DFT results

crystal	system	theory	remark	result
O interstitial at the asymmetric Σ17 (1 -5 5)/(-7 -1 1) grain boundary in bcc Mo (misorientation 61.9°)	stability rank 45 (of 60 sites, from the most stable down) by ML interatomic potential, 0.71 solute atoms per nm² of area	PBEsol + Landauer transport	the same calculation in r2SCAN missed its lab check on pure metals' clean boundaries	specific resistance added to the clean boundary's 0.054 fΩ m²; specific resistance 0.953 fΩ m²; mean electron reflection probability (incident from the (1 -5 5) grain) 53.1 %; mean electron reflection probability (incident from the (-7 -1 1) grain) 55.4 %; Landauer conductance per area 0.5692 ×10¹⁵ S/m²
Ag at the Σ3(112)[1-10] symmetric tilt GB in fcc Cu	substituted for Cu, areal solute concentration 6.39 atoms/nm²	r²SCAN + Landauer transport	this method missed its lab check on pure metals' clean boundaries; the solute changed the boundary's structure; may not be converged	specific resistance added to the clean boundary's 0.058 fΩ m²; specific resistance 0.163 fΩ m²; mean electron reflection probability 15.5 %; Landauer conductance per area 0.9523 ×10¹⁵ S/m²
H at the (11-22)[1-100] symmetric tilt grain boundary in hcp Ru	interstitial site, solute coverage 4.23 atoms/nm²	LAK + Landauer transport	the same calculation in r2SCAN missed its lab check on pure metals' clean boundaries; may not be converged	specific resistance added to the clean boundary's 0.005 fΩ m²; specific resistance 0.398 fΩ m²; mean electron reflection probability 40.1 %; Landauer conductance per area 1.008 ×10¹⁵ S/m²